Simulation summary

Calculations on Ca₂YSnN (space group P4/mmm, tetragonal) with r²SCAN yield an enthalpy of formation of -1.18 eV atom⁻¹. Calculations on Pd₅Zn₃ (space group Cmmm, orthorhombic) with r²SCAN yield an enthalpy of formation of -0.49 eV atom⁻¹. Calculations on La6PdGe2 (space group P-62m) with r²SCAN yield an enthalpy of formation of -0.66 eV atom⁻¹. Calculations on Mn₂Ni₄Zn₃ (space group P3̄m1, trigonal) with r²SCAN yield an enthalpy of formation of -0.23 eV atom⁻¹. Calculations on BaIrH₅ (space group Pna2₁, orthorhombic) with r²SCAN yield an enthalpy of formation of -0.59 eV atom⁻¹. Calculations on MgNi₂Al (space group Fm3̄m, cubic) with r²SCAN yield an enthalpy of formation of -0.40 eV atom⁻¹. With r²SCAN, we obtain for CaRh2Ga5 (space group Immm) an enthalpy of formation of -0.58 eV atom⁻¹. Calculations on Cs₂(O₂)Br (space group C2/m, monoclinic) with r2SCAN+rVV10 yield an enthalpy of formation of -1.40 eV atom⁻¹. Calculations on VOBr2 (space group Immm) with r2SCAN+U+rVV10 yield an enthalpy of formation of -1.45 eV atom⁻¹. With r2SCAN+U, we obtain for Fe₂OF₃ (space group Cm, monoclinic) an enthalpy of formation of -2.28 eV atom⁻¹. Calculations on ZrNbAl₂ (space group Pnma, orthorhombic) with r²SCAN yield an enthalpy of formation of -0.39 eV atom⁻¹. With r2SCAN+rVV10, we obtain for KCr₅Te₈ (space group C2/m, monoclinic) an enthalpy of formation of -0.56 eV atom⁻¹. With r2SCAN+rVV10, we obtain for Na₆AtBr₅ (space group C2/m, monoclinic) an enthalpy of formation of -1.69 eV atom⁻¹. With r²SCAN, we obtain for BaIr2BP (space group I4mm) an enthalpy of formation of -0.81 eV atom⁻¹. Calculations on Cu₃Ag (space group C2/m, monoclinic) with r²SCAN yield an enthalpy of formation of 0.10 eV atom⁻¹. With r²SCAN, we obtain for SrLa₅In₆ (space group Immm, orthorhombic) an enthalpy of formation of -0.62 eV atom⁻¹.